According to transition-state theory on ωB97M-V//r2SCAN+rVV10, the reaction Mo(NMe2)3* + H2 → MoH(NMe2)2* + HNMe2 on amorphous Al2O3 at a coverage of 7.2 OH/nm² after conversion of one O-H* site to O-Mo(NMe₂)₃* by Mo(NMe₂)₄ with release of HNMe₂ (A = 1.11 nm², P = 10 Pa) (remark: not checked against measurements; a spin crossing wasn't calculated; a structure isn't fully relaxed; one patch of a glass that a learned potential made; the path was followed in a higher electronic state; the precursor's own reaction is doubtful; the slab has a lower form) has a base-10 logarithm of the reverse rate coefficient in s⁻¹ at 250 °C of -1.1 and a log10 γ (γ = reaction probability per collision) at 250 °C of -11.2.
At the ωB97M-V//r2SCAN+rVV10 level, the reaction GaCH3(g) + H* → GaH(CH3)* (insertion in a surface bond) at a surface P atom on GaP(001)-2×2:H (one H adsorbed on each dimer, 1.18 nm² slab cell) (remark: not checked against measurements) shows a forward reaction barrier from the adsorbed state of 0.82 eV, a ΔETS with reactants at infinite separation as reference of 0.33 eV and an activation energy of the reverse reaction of 1.81 eV.
According to HISS, O vacancy with added S near the amorphous Al2O3/amorphous InGa3Zn2O8 interface (at a depth of 0.3 Å in amorphous InGa3Zn2O8 from interface 1) (remark: one site in one model; not checked against measurements) has a binding energy Eb referenced to an isolated S atom, positive for a bound state, with the defect charge unchanged at 0 of 3.54 eV and a S binding energy with EF at the conduction band edge of a-InGa3Zn2O8 (free-atom reference, positive = bound) of 3.54 eV.
At the r2SCAN-D4//ωB97X-D3(BJ) level, the gas-phase dissociative ionization e⁻ + Ag(MeCp) → Ag + MeCp⁺ + 2 e⁻ (remark: not checked against measurements; a ground state's spin is unsure) shows a minimum energy thermochemically required for the reaction at 0 K of 9.22 eV.
At the r2SCAN meta-GGA level, the point defect F(O) in baddeleyite-type hafnia (charge state -1, at the O site coordinated by 3 Hf at 2.04–2.14 Å) (remark: such values missed their lab check, which had only other elements; the frozen core may make Hf's shifts 10 to 20% too large) shows a Hf 4f XPS binding energy shift from the pristine host (initial-state approximation, one atom 4.8 Å away from the defect center) of -0.55 eV and a Hf 4f XPS binding energy shift from the pristine host (initial-state approximation, one atom 5.3 Å away from the defect center) of -0.78 eV.
According to BEEF-vdW on rescaled rev-vdW-DF2 geometries, diffusion of subsurface C toward the Rh(111) surface (initial state: most stable subsurface site down to 2.15 Å, final state: most stable surface site, 1.8 C atoms nm⁻²) has an energy barrier for the entire pathway, neglecting zero-point vibrational energy of 0.74 eV.
According to PBEsol on r2SCAN geometries, glide on (111) with slip vector 1/6[11-2] in cubic palladium [Fm-3m] (normal strain of +3% across the plane (positive = tensile), σ⊥ held at the resulting value and its work included) (remark: not checked against measurements) has an unstable stacking fault energy γ_usf with relaxation only normal to the slip plane of 194 mJ/m² and a γ-surface energy at the full slip vector, atoms relaxed only perpendicular to the slip plane of 132 mJ/m².
At the PBE0-D3(BJ)//ωB97X-D3(BJ) level, the gas-phase dissociative ionization e⁻ + EtCOOH → CH3CH2CO2 + H⁺ + 2 e⁻ (parent molecule: propionic acid) shows a minimum energy thermochemically required for the reaction at 0 K of 18.08 eV.
At the B2GP-PLYP-D3(BJ)//ωB97X-D3(BJ) level, the gas-phase reaction of a free electron with CF3OCF=CF2 to produce the negative ion CF2OCFCF2⁻ and one F atom (parent molecule: perfluoro(methyl vinyl ether)) (remark: not checked against measurements) shows a minimum energy thermochemically required for the reaction at 0 K of 3.22 eV.
According to HISS, a C dangling bond (backed by three Si) near the interface of SiO2 on the polar faces of 4H-SiC (0.8 Å into the 4H-SiC from interface 2, the C face, (000-1), of 4H-SiC against SiO2, total charge 0, reaction: C-H + H2O → C-OH + H2) (remark: one path at one site in one model; an end point may not be fully relaxed; the reactants have a lower arrangement; not checked against measurements) has an activation energy of the forward reaction of 6.51 eV and a reaction energy of 2.43 eV.
According to LAK on r2SCAN geometries, a Ga atom (bonded to 4 O; 2.56 Å from the defect) at interstitial H (charge -1; as H on metal; nearest metals Ga at 1.6 Å, Ga at 2.3 Å, Ga at 2.6 Å, Ga at 2.7 Å and Ga at 3.1 Å) in amorphous Ga2O3 (remark: such values missed their lab check; a learned potential made the glass; usually not the lowest form at this charge; includes a lasting rearrangement of the glass) has a ⁷¹Ga quadrupole coupling constant (C_Q) of -7.3 MHz.
According to r2SCAN ΔSCF on r2SCAN+rVV10 geometries, a Cl atom (in ClW; bonded to W) of reacted WCl5 (split into ClW (on Mo) and 4 × Cl (on Mo)) on bare Mo(110) slab (surface coverage 0.89 nm⁻²) (remark: its lab check passed, but had no case like this; other products may be lower; a charge-transfer final state, so the main line may lie higher) has a Cl 2p3/2 core-electron binding energy (CEBE) from EF on a scale anchored to one measured line of 198.36 eV.